First-principles data

compound  space group  system  theory  result
Al2TiO5  C2/c  -  r²SCAN  calculated least direct gap 2.87 eV
MnNb3  #223  double counting: fixed, bands: pbesol, kelvin: 600  PBEsol+DMFT at 600 K with a fixed double counting  magnetic ions' share of the states at the poorer edge of the gap by DMFT, taken as 0 if there is no gap or a wide band sets it 0.00 %
AuHfO5Ti  #14  -  r2SCAN+U  density 8.34 g/cm³; energy above competing phases 88 meV/atom
Ag2TaXeF11  P1  -  HSE06  calculated band gap 2.7 eV